HfSe3 (P21/m), Y substituting for Hf, 1 in 8 | r2SCAN+D3(BJ) | unit-cell parameter a 5.412 Å | unit-cell parameter b 3.738 Å | c-axis length 9.548 Å | average of the 8 shortest interatomic distances from the doping site 2.897 Å | change in average atomic volume 1.626 %
CaLaN₄ (C2, monoclinic), neutral native nitrogen interstitial, periodic cell with 24 atoms | HSE06 hybrid DFT | near-Fermi-level density of states (DOS, window half-width ≈ 0.4 eV) 0.320 states/eV per atom